First-principles data

Calculations on TaWTiC3 in R3 with HSE06 yield a density of states within about 0.2 eV of the Fermi level of 0.670 states/eV per atom.
Calculations on NbRuZn2 in P4/mmm with PBEsol yield a density of states within about 0.2 eV of the Fermi level of 0.677 states/eV per atom, a mean Fermi velocity of 4.938 10⁵ m/s, an elastic constant C11 of 224.0 GPa, an elastic constant C12 of 229.9 GPa, an elastic constant C13 of 126.7 GPa and an elastic constant C33 of 238.1 GPa.
With optPBE-vdW, we obtain for BiSbAs2 in R3m (-1% uniaxial strain along [1-100]) a density of states within about 0.2 eV of the Fermi level of 0.166 states/eV per atom, an energy relative to the unstrained cell of 0.534 meV/atom and a uniaxial stress, positive in tension of -0.578 GPa.
Calculations on MgAg2Al2 in C2/m with HSE06 yield a density of states within about 0.2 eV of the Fermi level of 0.207 states/eV per atom.
With BEEF-vdW, we obtain for NbPt3 in P4/mmm a density of states within about 0.2 eV of the Fermi level of 0.826 states/eV per atom, a mean Fermi velocity of 5.430 10⁵ m/s, a shear modulus (Hill average) of 82.40 GPa, a Young's modulus (Hill average) of 218.5 GPa, an elastic constant C11 of 360.7 GPa and an elastic constant C12 of 106.8 GPa.
With PBEsol, we obtain for AgAl5 in P-62m a density of states within about 0.2 eV of the Fermi level of 0.410 states/eV per atom, a Drude plasma energy (mean over directions) of 9.820 eV, a Drude plasma energy (in the basal plane) of 9.158 eV, a Drude plasma energy (along c) of 11.03 eV, a resistivity times mean free path, ρλ (mean over directions) of 6.494 10⁻¹⁶ Ω m² and a resistivity times mean free path, ρλ (in the basal plane) of 7.268 10⁻¹⁶ Ω m².
Calculations on Pd3AgCu2 in P-3m1 with vdW-DF-cx yield a density of states within about 0.2 eV of the Fermi level of 0.473 states/eV per atom.
With HSE06, we obtain for AuInTe4 in C2/m a density of states within about 0.2 eV of the Fermi level of 0.101 states/eV per atom.
With HSE06, we obtain for CoAuIn3 in P3m1 (under 3 GPa) a density of states within about 0.2 eV of the Fermi level of 0.255 states/eV per atom.
With MS2, we obtain for Co2VSi2 in I4/mmm a density of states within about 0.2 eV of the Fermi level of 0.533 states/eV per atom.
Calculations on CrB-type TaB (under uniaxial strain of +0.75% in the [001] direction) with HSE06 yield a density of states within about 0.2 eV of the Fermi level of 0.187 states/eV per atom, a mean Fermi velocity of 7.314 10⁵ m/s, an energy relative to the unstrained cell of 0.951 meV/atom and a uniaxial stress, positive in tension of 3.726 GPa.
With PBEsol+SOC, we obtain for XA-type Fe2CoSi (under biaxial strain of +1.5% in the (001) plane) a density of states within about 0.2 eV of the Fermi level of 0.435 states/eV per atom, a largest spin moment on one atom of 2.613 μB and a largest orbital moment on one atom, in size of 0.049 μB.
With SOGGA, we obtain for TiAl4 in I4/m a density of states within about 0.2 eV of the Fermi level of 0.652 states/eV per atom.
Calculations on Mn2CoGa in F-43m (under biaxial strain of +2.4% in the (111) plane) with MS-PBEl yield a density of states within about 0.2 eV of the Fermi level of 0.286 states/eV per atom, a mean Fermi velocity of 5.955 10⁵ m/s, a spin polarisation near the Fermi level of 73.57 %, a largest spin moment on one atom of 3.605 μB, an energy relative to the unstrained cell of 14.05 meV/atom and a mean in-plane stress, positive in tension of 7.664 GPa.
Calculations on HfCoNiSi3 in R3m with r2SCAN yield a density of states within about 0.2 eV of the Fermi level of 0.314 states/eV per atom.
Calculations on In2GaAsBi2 in Cm with TASK yield a density of states within about 0.2 eV of the Fermi level of 0.336 states/eV per atom.